Computed values

CuHfKS₃ (#63) / DFT (r2SCAN) / energy to give off solid S 1.73 eV per S atom / mass that the first step gives off as S 4.2 %
CsCuHfS3 (P21/m) / DFT (r2SCAN) (remark: the crystal is unstable) / energy to give off solid S 1.54 eV per S atom